1. NiSi (space group Pnma), interstitial C, most stable site, C next to 3 Si and 3 Ni, C taken from CH4 with release of H2: DFT (r2SCAN) (remark: not checked against measurements) solution energy without ZPE correction 4.48 eV, zero-point-corrected energy of solution ΔE_sol 3.94 eV
2. MoN (space group Pnma), Ga on N's site: PBEsol on r2SCAN geometries (remark: not checked against measurements; the perfect host can distort, which makes this less sure) heat of solution of gallium (references: bulk Ga, N₂) 5.32 eV
3. ZrSi₂ (space group Cmcm), Pt dopant on a Si site (Pt_Si), the lowest of the inequivalent sites: RPBE on r2SCAN geometries (remark: not checked against measurements) Pt impurity formation energy, referenced to bulk Pt and bulk Si -0.98 eV
4. NbSi₂ (space group P6₂22), In dopant on a Nb site (In_Nb): RPBE on r2SCAN geometries (remark: not checked against measurements) In impurity formation energy, referenced to bulk In and bulk Nb 4.66 eV